Calculations on the (001) Co2B surface (space group I4/mcm, No. 140) with DFT-r2SCAN yield a surface formation energy of 2.8 J m-2.
With DFT-r2SCAN, we obtain for the (0001) YRh2Si surface (space group P6_3/mmc, No. 194) a surface formation energy of 1.8 J m-2.
Calculations on the (010) SnO surface (space group Cmcm, No. 63) with r²SCAN+rVV10 yield a surface formation energy of 0.1 J m-2.
With DFT-r2SCAN, we obtain for the (10-10) RbScO2 surface (space group P6_3/mmc, No. 194) a surface formation energy of 0.7 J m-2.